Simulation summary

Task: estimate the r2SCAN result for the neutral In self-interstitial (Inᵢ) in In₂Al₂P₃As [Fmm2] (32-atom simulation cell).
Answer: calculated maximum bandgap in the neighbourhood of the Fermi energy 0.417 eV and calculated energy separation between the highest filled and lowest empty states 0.000 eV

Q: What does r2SCAN give for ScIn2N3 [Immm]?
A: The Voigt–Reuss–Hill shear modulus is 111.3 GPa, the isotropic Young's modulus in the Voigt–Reuss–Hill (VRH) scheme is 280.2 GPa, the polycrystalline Poisson's ratio ν (Hill average) is 0.259, the vL (polycrystal) is 6.929 km s⁻¹, the transverse sound velocity vt of the polycrystalline aggregate is 3.954 km s⁻¹ and the Debye temperature (elastic) is 566.7 K.

Task: estimate the HSE06 result for the (110) FrInO₂ surface [I-42d] (film thickness 6.7 Å).
Answer: surface formation energy 0.66 J/m^2

Q: What does SCAN+rVV10 give for a S dopant on an I site (SI) in TlBr₂I [P6₃/mmc] (site fraction 1/8) (remark: doubtful: it includes the strain energy of another functional's geometry)?
A: The substitution energy is 1.87 eV.

Task: estimate the r2SCAN+D3(BJ)-ATM result for the (100) Sr₂Pt₂In surface [C2/c] (film thickness 5.0 Å).
Answer: WF 2.61 eV

Task: estimate the HSE06 result for the (11-20) GaAl₂BP₄ surface [P3m1] (film thickness 5.5 Å).
Answer: surface formation energy 0.74 J/m^2

Task: estimate the PBEsol result for neutral antisite Bi on the Co sublattice (BiCo) in Co₂BiO₆ [P-31m] (27-atom simulation cell).
Answer: N(E) within ~0.4 eV of EF 0.585 states/eV per atom, spin polarization ratio near the Fermi energy -33.12 %, net spin magnetisation per cell 3.407 μB and largest on-site spin moment 0.537 μB

Q: What does LDA give for an Al dopant on a Ga site (AlGa) in Zr₂InGa₂ [P4/mbm] (site fraction 1/12) (remark: doubtful: it includes the strain energy of another functional's geometry)?
A: The substitution energy is 0.39 eV.

Task: estimate the HSE06 result for LaCu₂ [I4₁/amd].
Answer: calculated band-gap energy 0.00 eV

Q: What does WC give for the (010) surface of Pb5SnTe6 [C2/m] (20.4 Å film) (remark: doubtful: it includes the strain energy of another functional's geometry)?
A: The surface formation energy is 0.44 J/m^2.

Task: estimate the PET-OMat-S (machine-learned potential) result for neutral antisite S on the Se sublattice (SSe) in MgZn₂S₂Se [Cm] (36-atom supercell, elemental reference states).
Answer: defect formation energy -0.23 eV

Q: What does LDA give for an In dopant on a Bi site (InBi) in LaCu₂BiO₂Se₂ [P4mm] (site fraction 1/4) (remark: doubtful: it includes the strain energy of another functional's geometry)?
A: The substitution energy is -0.07 eV.

Q: What does PBEsol give for Ga4AlAs4Sb [R3m] (remark: without LO-TO splitting)?
A: The highest Γ-point phonon frequency is 361 cm⁻¹.

Q: What does r2SCAN give for the (11-20) surface of Y4CuZn2Ga [R-3m] (9.9 Å film)?
A: The surface formation energy is 1.15 J/m^2.

Q: What does r2SCAN give for the (100) SrMnSi surface [P4/nmm] (film thickness 5.9 Å)?
A: The N(E) within ~0.2 eV of EF is 0.588 states/eV per atom, the spin polarization ratio near the Fermi energy is -3.63 % and the largest on-site spin moment is 2.843 μB.

Task: estimate the HSE06 result for a Zn dopant on an Au site (ZnAu) (site 2 of 2) in ScAuO₃ [Cmmm] (site fraction 1/6).
Answer: calculated maximum bandgap in the neighbourhood of the Fermi energy 0.918 eV, calculated energy separation between the highest filled and lowest empty states 0.807 eV, net spin magnetisation per cell 1 μB and largest on-site spin moment 0.189 μB